Calculated properties

Compound & Space group & Case & Method & Computed direct gap E$_g$,dir [eV] \\
\hline
niobium molybdenum rhenium sulfide (NbMoReS$_6$) & Cm, no. 8 & 2D slab, 1-layer-thick film & PBE0 & 2.462 \\